DFT results

| Formula | Symmetry | System | Theory | Remark | Calculated band gap [eV] | observed |
|---|---|---|---|---|---|---|
| Cs2LiCrBr6 | P-3m1 | spins up-up-down | LDA+U | - | 1.6 | - |
| Mn<sub>2</sub>FePtPd<sub>2</sub> | P4mm | - | optB88-vdW | not the ground state | 0.0 | - |
| TiAs<sub>4</sub> | Cmmm | - | HISS+SOC | - | 0.0 | - |
| C8H12O4 | P-1 | at 4 GPa | DD-r2SCANH | - | 6.9 | - |
| MoCo<sub>7</sub> | Pmmm | fixed FeCo<sub>7</sub> cell | r2SCAN | - | 0.0 | - |
| Y<sub>2</sub>Re<sub>2</sub>CSi<sub>2</sub> | C2/m | under 9 GPa | PBEsol | - | 0.0 | - |
| YLiO2 | P63/mmc | - | PBE0 | - | 5.6 | - |
| Al2SnTe | I-42d | on the lattice of Al2SnSe | TM | - | 0.9 | - |
| BaLuCuAlO<sub>5</sub> | P4mm | fixed BaLuCuFeO<sub>5</sub> cell | rSCAN | - | 0.0 | - |
| La<sub>2</sub>OsRhSi<sub>4</sub> | Amm2 | ε = +2% along [100], all other strain components zero | PBEsol | - | 0.0 | - |
| Ti<sub>2</sub>Ru<sub>8</sub>Zn<sub>3</sub>InGa<sub>2</sub> | I4/mmm | - | LDA | - | 0.0 | - |
| Sr<sub>2</sub>AgAl | P2<sub>1</sub>/m | - | LDA | - | 0.0 | - |
| NdSH | P4/nmm | - | HSE06 | - | 0.2 | - |
| MgCu<sub>7</sub>S<sub>5</sub>Se<sub>3</sub> | P3m1 | (0001)-plane biaxial strain: +0.5% | HSE06 | - | 0.0 | - |
| anticotunnite Mg<sub>2</sub>Si | - | under 8 GPa | PBEsol | - | 0.0 | Mg2Si (cubic, Fm-3m) at ambient pressure: band gap = 0.77 eV |
| Ag<sub>3</sub>P<sub>11</sub> | Cm | (100)-plane biaxial strain: +2% | HSE06 | - | 1.6 | - |